Calculated properties

Q: What does PBEsol give for NiGaAs in P4/nmm?
A: The mean atomic volume is 15 Å³/atom.

Q: What does PBEsol give for AgRbK2OI2 in I4mm?
A: The mean atomic volume is 34 Å³/atom.

Task: estimate the optB86b-vdW result for ZnMoPt6 in P4/mmm.
Answer: mean atomic volume 15 Å³/atom

Task: estimate the SevenNet-l3i5 (machine-learned potential) result for LaNi2Ga5 in Immm.
Answer: Debye characteristic temperature from elastic data 235.0 K